{"formula": "an O vacancy with added S near the interface of amorphous SiO2 on amorphous InGaZnO4", "case": "0.7 Å into the amorphous InGaZnO4 from interface 2", "xc": "HSE06 hybrid DFT", "remark": "one site in one model; this method missed its lab check", "isotropic S-33 hyperfine coupling of the atom with the most spin (charge state +1) [MHz]": 104.9}
{"formula": "S_N substitutional at an N dangling-bond site with two Al and one Ga neighbour, near a SiO2/polar-face Al0.25Ga0.75N interface", "case": "1.0 Å inside Al0.25Ga0.75N from interface 2, SiO2/Al0.25Ga0.75N on the (000-1) N face", "xc": "HSE06 hybrid DFT", "remark": "one site in one model; this method missed its lab check", "isotropic S-33 hyperfine coupling of the atom with the most spin (charge state +1) [MHz]": 128.8}
{"formula": "oxygen-vacancy–sulfur complex near the interface of an amorphous HfO2 film on amorphous InGa3Zn2O8", "case": "0.2 Å into the a-HfO2 from interface 1", "xc": "HSE06 hybrid DFT", "remark": "one site in one model; the passivant doesn't stay bonded at the defect; this method missed its lab check", "isotropic S-33 hyperfine coupling of the atom with the most spin (charge state +5) [MHz]": 19.5}